First-principles data

Task: estimate the r2SCAN+rVV10 result for Hg₁₀GeTcSe₄S₈ [P1].
Answer: ΔH_f -0.12 eV atom⁻¹

Q: What does r2SCAN give for BaSr₂Fe₂N₄ [P1̄]?
A: The ρ is 4.82 g/cm^3 and the cohesive energy per atom is 4.47 eV atom⁻¹.

Q: What does r2SCAN give for ScPt₆Zn [P4/mmm]?
A: The bulk modulus B is 227 GPa.

Q: What does r2SCAN+U give for Ca₄Ni₄CrO₃(PO₄)(P₂O₇)₃ [P1]?
A: The ρ is 3.64 g/cm^3 and the energy above the lowest-energy combination of other phases is 33 meV atom⁻¹.

Q: What does r2SCAN give for InAlSiO₅ [Pnma]?
A: The ρ is 4.54 g/cm^3, the energy above the lowest-energy combination of other phases is 85 meV atom⁻¹ and the cohesive energy per atom is 5.78 eV atom⁻¹.

Task: estimate the r2SCAN result for cubic Laves phase LaIr₂.
Answer: ρ 15.22 g/cm^3, energy above the lowest-energy combination of other phases -116 meV atom⁻¹, cohesive energy per atom 6.84 eV atom⁻¹ and total density of states (TDOS) at E_F 0.31 per eV per atom

Q: What does r2SCAN give for the (001) surface of RbAg2Te2 [I4/mmm] (slab: large)?
A: The E_ads of COOH (r2SCAN) is -0.51 eV, the E_ads of HCOO (r2SCAN) is -0.74 eV and the ΔE_ad(COOH) − ΔE_ad(HCOO) from DFT with r²SCAN is 0.23 eV.

Q: What does r2SCAN give for Er₃Zn₄Si₄ [Immm]?
A: The bulk modulus B is 99 GPa.

Task: estimate the the study of a defect (r2SCAN, against HSE06's band edges) result for Sc on Zn's site in ZnAs2O4 [P42/mbc].
Answer: defect formation enthalpy at mid-gap E_F under the growth conditions most favourable to the defect 0.40 eV

Q: What does r2SCAN+rVV10 give for Rh₂Si₃Te₃ [R3̄]?
A: The modulus of rigidity is 69 GPa and the Young's modulus is 171 GPa.

Task: estimate the r2SCAN result for PdAl3 [Cmcm].
Answer: bulk modulus B 111 GPa

Task: estimate the r2SCAN result for a hydrogen interstitial (Hᵢ) in Hf₃TaFe₈ [P3m1].
Answer: net spin moment change of the simulation cell after inserting one hydrogen atom 0.58 Bohr magnetons and decrease in total magnetic moment on adding one H atom -0.58 Bohr magnetons

Task: estimate the r2SCAN result for Ti₃VReNiO [I4₁md].
Answer: ρ 8.23 g/cm^3, energy above the lowest-energy combination of other phases 70 meV atom⁻¹, cohesive energy per atom 5.88 eV atom⁻¹ and total density of states (TDOS) at E_F 0.59 per eV per atom

Task: estimate the r2SCAN result for MgGaAlSnO6 [Pna21].
Answer: modulus of rigidity 82 GPa and Young's modulus 211 GPa

Task: estimate the r2SCAN result for MnOs2 [P2/m].
Answer: bulk modulus B 263 GPa

Task: estimate the r2SCAN result for Ni₁₀Zn₈GeAs₂ [P3̄m1].
Answer: bulk modulus B 75 GPa

Task: estimate the DD-RSH-CAM, as a correction to r2SCAN+rVV10 result for the RaBa(O₂)₂(201) surface [P2₁/m].
Answer: ionisation energy (DD-RSH-CAM) 5.76 eV and DD-RSH-CAM electron affinity -1.12 eV

Task: estimate the HSE06, as a correction to r2SCAN+rVV10 result for the (100) surface of SbO(SO4)F [P21/c].
Answer: ionization potential from the HSE06 hybrid functional 10.81 eV and EA (HSE06, most stable surface) 5.99 eV

Task: estimate the r2SCAN result for ScTa₅C₆ [C2/m].
Answer: ρ 12.60 g/cm^3, energy above the lowest-energy combination of other phases -8 meV atom⁻¹, cohesive energy per atom 8.24 eV atom⁻¹ and total density of states (TDOS) at E_F 0.26 per eV per atom

Q: What does r2SCAN+rVV10 give for SnTe2 [I4/mcm]?
A: The net spin moment is 0.00 μ_B/atom.

Q: What does HSE06 give for Mg₃Hg₄Si₃S₁₃ [P4̄3n]?
A: The theoretical direct band gap is 1.95 eV.

Q: What does r2SCAN give for KW4N6 [Pmm2]?
A: The modulus of rigidity is 72 GPa and the Young's modulus is 187 GPa.

Q: What does r2SCAN+U give for NaV₂O₄ [Pmmn] (remark: the magnetic order is undecided)?
A: The net spin moment is 0.43 μ_B/atom.

Q: What does r2SCAN give for the (211) surface of Zr5In7Ga5Sn3 [I4/m]?
A: The E_surf is 0.84 J m-2.

Task: estimate the r2SCANh result for Ca₁₅PoS₁₄ [Immm].
Answer: net spin moment 0.00 μ_B/atom

Task: estimate the r2SCAN result for La₃CuS₅ [Pnma].
Answer: modulus of rigidity 32 GPa and Young's modulus 84 GPa

Q: What does r2SCAN give for YV₁₇B₃₆ [P6/mmm] (no spin)?
A: The ΔH_f is -0.74 eV atom⁻¹.

Task: estimate the r2SCAN+rVV10 result for LiSbSeS [Cc].
Answer: volume 22.4 Å³ per atom

Q: What does HSE06 give for YCu2ScTe2Se2 [P3m1]?
A: The theoretical direct band gap is 1.73 eV, the theoretical fundamental gap including spin–orbit effects is 1.20 eV, the ρ is 5.57 g/cm^3 and the energy above the lowest-energy combination of other phases is 62 meV atom⁻¹.

Task: estimate the r2SCAN result for Ba5Ta24O63(BO3) [P1] (remark: the magnetic order is undecided).
Answer: net spin moment 0.01 μ_B/atom

Task: estimate the r2SCAN result for a hydrogen interstitial (Hᵢ) in Fe₃Sn [R3̄m].
Answer: net spin moment change of the simulation cell after inserting one hydrogen atom -0.14 Bohr magnetons and decrease in total magnetic moment on adding one H atom 0.14 Bohr magnetons

Task: estimate the r2SCAN+rVV10 result for BaIr₄Sn₂Sb₁₀ [C2/m].
Answer: net spin moment 0.00 μ_B/atom